First-principles data

SevenNet-0 (machine-learned potential) gives RhCuAl [P-3m1] (remark: doubtful: the cell is unstable against strain in DFT) a C44 of 17.40 GPa, a ν_H of 0.428, an aggregate compressional wave velocity V_P of 4.953 km s⁻¹, a v_t (polycrystal) of 1.756 km s⁻¹ and a θ_D from the mean sound velocity of 251.4 K. SevenNet-0 (machine-learned potential) gives Fe2Co3Pt [P4mm] (remark: doubtful: it relaxed to a cell whose proportions differ from the given one's by over 8%) a C44 of 104.7 GPa, a ν_H of 0.235, an aggregate compressional wave velocity V_P of 4.452 km s⁻¹, a v_t (polycrystal) of 2.620 km s⁻¹ and a θ_D from the mean sound velocity of 381.3 K. SevenNet-0 (machine-learned potential) gives the La-Au-Co compound LaAuCo₂ [R3m] a C44 of 14.43 GPa, a ν_H of 0.411, an aggregate compressional wave velocity V_P of 3.429 km s⁻¹, a v_t (polycrystal) of 1.330 km s⁻¹ and a θ_D from the mean sound velocity of 166.9 K. PET-OMat-S (machine-learned potential) predicts that KSrSCl [R3m] has a C44 of 13.12 GPa, a ν_H of 0.251, an aggregate compressional wave velocity V_P of 4.056 km s⁻¹, a v_t (polycrystal) of 2.340 km s⁻¹ and a θ_D from the mean sound velocity of 246.7 K. PET-OMAD-S (machine-learned potential) predicts that ordered In₂P₀.₅Sb₀.₅Bi [P4̄m2] has a C44 of 23.22 GPa, a ν_H of 0.319, an aggregate compressional wave velocity V_P of 3.171 km s⁻¹, a v_t (polycrystal) of 1.634 km s⁻¹ and a θ_D from the mean sound velocity of 168.8 K. r2SCAN meta-GGA predicts that CuGaSn [F-43m] has a C44 of 26.03 GPa, a ν_H of 0.354, an aggregate compressional wave velocity V_P of 3.897 km s⁻¹, a v_t (polycrystal) of 1.851 km s⁻¹ and a θ_D from the mean sound velocity of 232.5 K. PET-OMat-S (machine-learned potential) gives LiAlC₂O₆ [R3̄] a C44 of 20.23 GPa, a ν_H of 0.239, an aggregate compressional wave velocity V_P of 7.043 km s⁻¹, a v_t (polycrystal) of 4.126 km s⁻¹ and a θ_D from the mean sound velocity of 654.5 K. SevenNet-l3i5 (machine-learned potential) gives the Ta-Pt-Al compound Ta₂PtAl₃ [P6₃/mmc] a C44 of 46.08 GPa, a ν_H of 0.371, an aggregate compressional wave velocity V_P of 4.785 km s⁻¹, a v_t (polycrystal) of 2.165 km s⁻¹ and a θ_D from the mean sound velocity of 290.0 K.